- NbMoS3Se in P3m1, +1.5% uniaxial strain along [11-20]: GFN1-xTB (tight binding) (remark: doubtful: it relaxed to a cell whose proportions differ from the given one's by over 8%; without LO-TO splitting) highest optical phonon frequency at Γ 363 cm-1
- Li2BeSnS4 in I-4: r²SCAN (remark: without LO-TO splitting) highest optical phonon frequency at Γ 510 cm-1